DFT results

crystal, symmetry, system, functional, remark, heat of formation [eV per atom], measured
AlIn5P3As3, Cm, -, PBE, -, -0.30, -
cadmium hafnate, R32, -, MACE-MPA-0 (machine-learned potential), -, -2.65, -
scandium aluminate, C2/m, -, PBE, -, -3.19, -
VNbTi₂O₈, P1, -, PBE, doubtful: it includes the strain energy of another functional's geometry, -2.76, -
Al₅GaP₄Sb₂, Cm, -, LDA, doubtful: it includes the strain energy of another functional's geometry, -0.36, -
Al8N2As4SbP, Fmm2, -, TPSS, doubtful: it includes the strain energy of another functional's geometry, -0.44, -
In₄Ga₄As₄Bi₃Sb, R3m, -, PET-OMat-S (machine-learned potential), -, -0.13, -
NaP₂BiSe₆, P2₁, -, PBE, -, -0.36, -
MoHfSi, Pnma, -, PBEsol, -, -0.75, -
ordered Ge₀.₅Si₀.₅O₂, C222₁, -, PBE+D3, doubtful: it includes the strain energy of another functional's geometry, -2.01, -
LiPd₂Mn, Fm3̄m, -, SevenNet-0 (machine-learned potential), -, -0.36, -
InSbTe₃, R3m, "sheet, 1 layer thick", SevenNet-l3i5 (machine-learned potential), doubtful: it includes the strain energy of another functional's geometry, -0.20, -
Sn₂HfGeO₈, Immm, -, vdW-DF-cx, -, -2.22, -
ordered PbS₀.₈Se₀.₂, I4/mmm, -, RPBE, doubtful: it includes the strain energy of another functional's geometry, -0.45, -
Sc2GaN3, P-3m1, -, PET-OMAD-S (machine-learned potential), -, -1.44, -
BiAs3Al4O12, R3m, -, PBE, -, -2.03, -
SrNi2As2, I4/mmm, -, MACE-MPA-0 (machine-learned potential), -, -0.66, -
W3MoS6Te2, Pm, -, PBE+D3(BJ), -, -0.72, -
YSc2Al2N5, C2/m, -, LDA, doubtful: it includes the strain energy of another functional's geometry, -1.86, -
Si2CGe, R3m, -, PBE+D3(BJ), doubtful: it includes the strain energy of another functional's geometry, 0.35, -
GeSi2N4, P21/m, -, LDA, -, -1.11, -
MgCdZn4O6, P3, -, MACE-MPA-0 (machine-learned potential), -, -1.69, -
ordered Ti₀.₅Zr₀.₅O₂, P2₁, -, SevenNet-l3i5 (machine-learned potential), -, -3.14, "ZrTiO4 (Pbcn): formation enthalpy = -2024.1 kJ/mol, or -3.4964 eV/atom (298 K)"
Al₂GaPAs₂, Cm, -, PET-OMAD-S (machine-learned potential), -, -0.43, -
FeB-type hafnium monosilicide, -, -, PET-MAD-S 1.6 (machine-learned potential), -, -0.86, formation enthalpy = -142 kJ/mol (298 K)
Hg₃Ca₃As₂P, P6̄, -, PBE, -, -0.59, -
ordered Nb₀.₅Ta₀.₅TiO₄, C2/m, -, PBEsol, -, -2.94, -
CoVZrSi₂, I4̄m2, -, PW91, doubtful: it includes the strain energy of another functional's geometry, -0.55, -
ZnMg₅O₆, C2/m, -, MACE-MPA-0 (machine-learned potential), -, -2.60, -
Sc2O3, R-3, -, r²SCAN, doubtful: it includes the strain energy of another functional's geometry, -3.79, Sc2O3 (Ia-3): formation enthalpy = -3.951 eV/atom (298 K)
MoTaCN, P3m1, -, r²SCAN, -, -0.51, -
MoHfN₂, P6̄m2, -, SevenNet-l3i5 (machine-learned potential), -, -0.94, -